Calculated properties

## cubic NbRh₃(100)/trigonal PtSe₂(0001) junction
r2SCAN+rVV10 results
W_sep: 2.05 J/m²
shortest distance across the interface: 2.36 angstrom
contact potential difference Φ(NbRh₃) − Φ(PtSe₂): -0.03 eV

## TiSi₂(010) [Cmcm]/tetragonal Ba₂OTe(001) junction
r2SCAN+rVV10 results
remark: this method failed a lab check: work of separation
W_sep: 0.97 J/m²